Task: estimate the r2SCAN+U result for ScIn$_{4}$F$_{7}$ (#216).
Answer: calculated E$_{g}$ 1.4 eV

When ZnTiO3 (R-3) is measured, the band gap is 3.06 eV.
Q: What does HSE06 give for LiNbO3-type zinc metatitanate?
A: The calculated E$_{g}$ is 4.6 eV.

Experimentally, NaSbSe2 (Fm-3m) has a band gap of 1.3 eV (298 K, approximate).
Q: What does HSE06 give for NaSbSe$_{2}$ (#9)?
A: The calculated E$_{g}$ is 1.2 eV.

Q: What does r²SCAN give for cobalt metastannate (#161)?
A: The calculated E$_{g}$ is 0.5 eV.